We ran r²SCAN on double perovskite strontium aluminum tantalate (#225) (+2% isotropic strain within the (110) plane) and found that its lowest zone-center optical phonon frequency (negative if imaginary) is 34.43 cm^-1, its average high-frequency dielectric constant is 4.012 and its polarization-averaged long-wavelength refractive index is 2.003.

We ran rVV10 on TiZrSe<sub>4</sub> (#10) (uniaxially strained by -2% along [010]) and found that its lowest zone-center optical phonon frequency (negative if imaginary) is -87.10 cm^-1.

When GaZnTi<sub>6</sub> (#200) is calculated with HSEsol, the lowest zone-center optical phonon frequency (negative if imaginary) is 153.6 cm^-1.

We ran r²SCAN on GaSn<sub>2</sub>O (#160) and found that its lowest zone-center optical phonon frequency (negative if imaginary) is 28.90 cm^-1.

We ran GGA-PBEsol on GaLiAg<sub>2</sub>F<sub>6</sub> (#225) (using the K<sub>2</sub>LiGaF<sub>6</sub> cell parameters) and found that its lowest zone-center optical phonon frequency (negative if imaginary) is -112.4 cm^-1, its average high-frequency dielectric constant is 2.915, its polarization-averaged long-wavelength refractive index is 1.707 and its n<sub>e</sub> − n<sub>o</sub> is 0.000.

When Cu<sub>4</sub>HgHf (#216) is calculated with r²SCAN, the lowest zone-center optical phonon frequency (negative if imaginary) is 106.9 cm^-1.

We ran MACE-MPA-0 (machine-learned potential) on B<sub>3</sub>GaN<sub>4</sub> (#156) and found that its lowest zone-center optical phonon frequency (negative if imaginary) is 156.7 cm^-1.

When SnPdZr (#216) is calculated with HSE12s, the lowest zone-center optical phonon frequency (negative if imaginary) is 178.3 cm^-1.

We ran DFT-LDA on Zr<sub>3</sub>SSe<sub>5</sub> (#156) (at 4 gigapascals) and found that its lowest zone-center optical phonon frequency (negative if imaginary) is 33.47 cm^-1.

We ran GGA-PBEsol on HgBeGe<sub>2</sub>As<sub>4</sub> (#121) and found that its lowest zone-center optical phonon frequency (negative if imaginary) is 48.46 cm^-1.

When AgMgSn (I4mm) is calculated with PET-MAD-S 1.6 (machine-learned potential), the lowest zone-center optical phonon frequency (negative if imaginary) is 56.61 cm^-1.

We ran GGA-PBEsol on Ga8PAs3Sb4 (R3m) and found that its lowest zone-center optical phonon frequency (negative if imaginary) is 26.31 cm^-1, its directionally averaged lattice thermal conductivity κ<sub>L</sub> at 300 K is 14.09 W/(m K), its phonon thermal conductivity perpendicular to the c-axis at 300 K is 16.02 W/(m K), its c-axis lattice thermal conductivity at 300 K is 10.21 W/(m K) and its average κ<sub>L</sub> at 300 K (isotopically pure) is 14.32 W/(m K).